DFT results

1. MgSn2O3 (Pmmn), neutral Mg-on-Sn antisite, 24-atom cell: sX-LDA calculated largest energy gap near the Fermi level 1.612 eV, calculated electronic gap between occupied and empty levels 1.612 eV
2. NbW6Mo5 (Immm), (001) surface, 20.1 Å film: r²SCAN+SOC (remark: doubtful) N(E) within ~0.2 eV of EF 0.571 states/eV per atom
3. (110) Ta₂Mo₃ surface (P4/mmm, No. 123), slab thickness = 9.0 Å: HSE06 electron work function 4.6 eV
4. (112̄0) Rb₂LiAlF₆ surface (P3̄m1, No. 164), slab thickness = 11.7 Å: HSE06 electron affinity (EA) 1.3 eV